hafnium titanium nitride (HfTiN2) (I41/amd, #141)
functional: r2SCAN
mean atomic volume: 11 Å³/atom

O5 Sn1 Te1 (P21/c, #14)
functional: r2SCAN+rVV10
ρ_calc: 6.70 g/cc
energy above the convex hull of competing phases: 65 meV atom⁻¹
cohesion energy: 4.24 eV atom⁻¹

Ag/Pb co-doped SnSe (Ag: 10^16.5 cm⁻³, Pb: 10^19.4 cm⁻³, growth temperature: 350 °C, anion share: 1)
functional: VASP (PBEsol with hybrid band edges)
log10 of the free hole concentration p in cm⁻³: 18.31
acceptor energy level: 0.00916 eV
log10 of the compensating charge concentration in cm⁻³: 12.61
log₁₀ of the solubility C_sol in cm⁻³: 18.59
chemical-potential supersaturation: -0.232 eV

La3Pd4 intermetallic (R-3, #148)
functional: r2SCAN
ρ_calc: 8.50 g/cc
energy above the convex hull of competing phases: 8 meV atom⁻¹
cohesion energy: 4.88 eV atom⁻¹
density of states at the Fermi energy: 0.60 per eV per atom